DFT results

r2SCAN gives NaRhH3 [Cmcm] an average volume per atom of 9.2 Å^3/atom. r2SCAN+rVV10 gives KCo2As2 [I4/mmm] a maximum plasma frequency over all directions of 3.75 eV and a plasma frequency anisotropy (ω_p,max − ω_p,min) of 2.22 eV. r2SCAN gives potassium hexafluoroplatinate(IV) [P-3m1] a calculated density of 4.88 g cm⁻³, an energy above the convex hull of competing phases of -73 meV/atom and an energy of cohesion of 3.79 eV atom⁻¹. r2SCAN+rVV10 predicts that KScSeS [R-3m] has a static dielectric constant ε_0 in the Fröhlich polaron model of 13.0. r2SCAN predicts that CaMgTl [P-62m] has an average volume per atom of 27.3 Å^3/atom. r2SCAN+rVV10 predicts that BaRhH2 [P3121] has a degree of current spin polarization (negative when minority-spin dominated) of 0.0 %, an rms group velocity of electrons at the Fermi energy of 4.91 10⁵ m/s, a smallest unscreened plasma frequency for any polarisation direction of 3.81 eV, a bulk resistivity times mean free path, ρ_0λ of 16.4 10⁻¹⁶ Ω m², a best-axis resistivity scaling figure of merit ρ_0 × λ of 15.5 10⁻¹⁶ Ω m² and a ρ × λ (worst-case axis) of 16.8 10⁻¹⁶ Ω m². r2SCAN+rVV10 predicts that ordered HfGeTe2.5Se0.5 [P3m1] has a ΔE_f of -0.69 eV atom⁻¹. PBEsol predicts that Rb2AuTl [Fm-3m] has a smallest unscreened plasma frequency for any polarisation direction of 4.38 eV, a maximum plasma frequency over all directions of 4.38 eV, an rms group velocity of electrons at the Fermi energy of 4.76 10⁵ m/s, a bulk resistivity times mean free path, ρ_0λ of 13.1 10⁻¹⁶ Ω m², a best-axis resistivity scaling figure of merit ρ_0 × λ of 13.1 10⁻¹⁶ Ω m² and a ρ × λ (worst-case axis) of 13.1 10⁻¹⁶ Ω m².